{"compound": "ruthenium(0001) carrying a quarter monolayer of oxygen in hcp hollows, (2×2)", "system": "band of the bend of CH bonded to two C and Pt (mixed with the C-C stretch of CH bonded to two C and Pt; the highest in wavenumber of 7 such; one mode per cell) at the reacting site after the step Pt(MeCp)Me3 → Pt(MeCp)Me2* + Me*, lateral cell size 1.0 nm²", "method": "r2SCAN+rVV10", "remark": "such values missed their lab check in r2SCAN+rVV10; the product may have lower forms", "band position (harmonic approximation) [1/cm]": 1409, "harmonic band position after H → D exchange [1/cm]": 1322}
{"compound": "gas-phase dissociative electron attachment e⁻ + CrO2(OH)(OtBu) → CrO(OH)(OtBu)⁻ + O", "method": "ωB97M-V//ωB97X-D3(BJ)", "remark": "not checked against measurements; the double hybrid and the other functionals disagree", "reaction threshold energy from thermochemistry at 0 K [eV]": 2.13}
{"compound": "otherwise H-covered Si(001)-2×1", "system": "band of the umbrella of SiH3 bonded to C (one mode per cell) at the reacting site after the step Si2H6(g) → SiH3* + SiH3* (at the two atoms of one dimer (bare Si and bare C)), 2.4 nm² cell", "method": "r2SCAN+rVV10", "remark": "not checked against measurements; the product may have lower forms", "surface-normal component of the infrared intensity per cell [km/mol]": 50}
{"compound": "GaN", "space_group": "#186", "system": "calcium on the gallium sublattice at a threading edge dislocation with b = 1/3⟨11-20⟩, Burgers vector 1/3⟨11-20⟩, line along [0001], glide plane (1-100), core structure: 5/7 ring, one defect per 10.4 Å of line", "method": "HSE06 on r2SCAN geometries", "remark": "the same calculation in r2SCAN missed its lab check in Si", "binding energy to the dislocation, positive if they attract, Fermi level 51% of the way up the gap, charge 0 at the core and -1 in the bulk [eV]": 2.19, "defect–dislocation binding energy for q = 0, positive for attraction [eV]": 3.57, "defect–dislocation binding energy for q = -1, positive for attraction [eV]": 2.03}
{"compound": "surface step AlH₃(N(CH₃)₃)* → H* + AlH₂(N(CH₃)₃)* on Cl-precovered Rh(111) (6.0 Cl per nm²)", "system": "simulation cell of 1.01 nm² in the surface plane", "method": "harmonic transition-state theory on r2SCAN+rVV10//rev-vdW-DF2", "remark": "the same calculation in rev-vdW-DF2 missed its lab check on clean surfaces' barriers; an adsorbed state may be short-lived; it may split as it lands; the saddle has no imaginary mode on a rigid slab; the saddle is mainly another motion than the bond's breaking; the slab's lower magnetic state isn't used; may be too fast, as any rise to the separated fragments isn't counted", "200 °C forward rate constant, log10(k/s⁻¹)": 12.6, "300 °C forward rate constant, log10(k/s⁻¹)": 12.6, "400 °C forward rate constant, log10(k/s⁻¹)": 12.6}
{"compound": "combined attack of H₃PO₄(aq) and H₃O⁺(aq) that cleaves the Si–N bond in silicon nitride modeled as the cluster Si(OH)₂F-NHSiH₃", "system": "with 3 extra water molecules treated explicitly, 1 mol L⁻¹ preassembled etchant, via an associative pathway", "method": "LC-ωPBE-D3(BJ)/SMD//B3LYP-D4", "remark": "this method missed its lab check; ωB97M-V's Si-N barriers are far below those from measured etch rates", "Gibbs free energy of activation ΔG‡ at 25 °C for the greatest climb from the reactants or any previously reached minimum [kJ mol⁻¹]": 27.0, "log10 of the per-bond transition state theory rate in s⁻¹ at 25 °C with 1 M preformed etchant complex": 8.1}
{"compound": "free-standing (001) slab of monoclinic (P21/c) Hf₀.₅Zr₀.₅O₂ with 6 cation layers", "system": "alternate Hf and Zr planes, 2×1 cell, no passivation, 1 Sr for Hf and 1 V_O per 53 Å² of cell area, dopants in the topmost cation layer of the face with the lower vacuum level before doping", "method": "r2SCAN+rVV10", "remark": "this method missed its lab check; includes a lasting rearrangement of the host", "strontium segregation energy relative to the mid-slab position, negative values favorable [eV per Sr]": -2.473}
{"compound": "polar orthorhombic (Pca21) ZrO2 with Mg on 3.12% of the cation sites and Ta on 6.25% of the cation sites", "system": "stress-free, one quasi-random Zr29Ta2MgO64 cell, uniform polarization reversal through the tetragonal structure", "method": "r2SCAN+rVV10", "average displacement of the anions with respect to the cations [angstrom]": 0.567, "effective charge of an anion over its travel [e]": -1.98}